{"compound": "hydroxylated (1̄11) surface of monoclinic ZrO₂ with 4.5 bridging OH groups per nm²", "system": "surface Zr atom (bonded to 6 O and H; 1.3 Å below the adsorbate-free surface's top heavy atom) beside reacted B2H6 (rearranged), coverage 0.75 per nm²", "method": "r2SCAN ΔSCF on r2SCAN+rVV10 geometries", "remark": "its lab check passed, but had no case like this; its calibration, in a metal, may not carry over; other products may be lower; less sure for a transition metal in a compound", "Zr 3d5/2 XPS peak position on a binding-energy scale zeroed at the adsorbate-free surface's vacuum level and calibrated with one measured line [eV]": 186.51}